First-principles data

With PBEsol on HSE06 geometries, we obtain for Ti(i) in zinc-blende gallium monoarsenide [F-43m, No. 216] (charge +1, spin 3/2, about Td symmetry, nucleus: As with 4 Ga at 2.39 to 2.46 Å, 5.02 Å from the atom with the most spin, mean of 4 alike) (remark: the isotropic part lacks core polarization; in a test radical the isotropic part was over 25% off the all-electron value) an isotropic part of the ⁷⁵As hyperfine interaction of 12.0 MHz and a ⁷⁵As anisotropic hyperfine constant b (A∥ = a + 2b) of -0.45 MHz.